According to HSE06, lithium manganese silicate (#31) has a high-frequency dielectric constant of 2.84, a refractive index (RI) of 1.68, an optical anisotropy Δn of 0.045, an optical reflectivity at photon energies below Eg of 0.065 and an optical polarizability of 7.60 Å³ per formula unit.
At the r²SCAN and r²SCAN+rVV10 level, Bi2InS4Cl (#12) shows a high-frequency dielectric constant of 9.07, an ionic dielectric constant of 30.2, a refractive index (RI) of 3.01, an optical anisotropy Δn of 0.264, an optical reflectivity at photon energies below Eg of 0.251 and an optical polarizability of 32.3 Å³ per formula unit.
At the r2SCAN level, K2C2O4·H2O (#15) shows a high-frequency dielectric constant of 2.27, an ionic dielectric constant of 2.95, a refractive index (RI) of 1.51, an optical anisotropy Δn of 0.112, an optical reflectivity at photon energies below Eg of 0.041 and an optical polarizability of 9.89 Å³ per formula unit.
At the HSE06 level, MgMnGa2O6 (#146) shows a high-frequency dielectric constant of 4.50, a refractive index (RI) of 2.12, an optical anisotropy Δn of 0.046, an optical reflectivity at photon energies below Eg of 0.129 and an optical polarizability of 12.4 Å³ per formula unit.
At the r²SCAN and HSE06 level, BaCaCuO3 (#12) shows a high-frequency dielectric constant of 4.42, an ionic dielectric constant of 9.71, a refractive index (RI) of 2.10, an optical anisotropy Δn of 0.309, an optical reflectivity at photon energies below Eg of 0.126 and an optical polarizability of 11.1 Å³ per formula unit.
According to r²SCAN and HSE06, Sr2IrO5 (#62) (remark: has imaginary modes) has a high-frequency dielectric constant of 5.22, a refractive index (RI) of 2.29, an optical anisotropy Δn of 0.093, an optical reflectivity at photon energies below Eg of 0.153, an optical polarizability of 15.1 Å³ per formula unit and a wavenumber of the highest-lying longitudinal polar phonon of 775 cm-1.
At the r²SCAN and r²SCAN+rVV10 level, InSiSe3 (#162) shows a high-frequency dielectric constant of 7.68, an ionic dielectric constant of 5.50, a refractive index (RI) of 2.77, an optical anisotropy Δn of 0.548, an optical reflectivity at photon energies below Eg of 0.221 and an optical polarizability of 20.6 Å³ per formula unit.
According to r²SCAN and r²SCAN+rVV10, In2GeSe4 (#12) (remark: has imaginary modes) has a high-frequency dielectric constant of 14.3, a refractive index (RI) of 3.78, an optical anisotropy Δn of 0.575, an optical reflectivity at photon energies below Eg of 0.338, an optical polarizability of 33.9 Å³ per formula unit and a wavenumber of the highest-lying longitudinal polar phonon of 209 cm-1.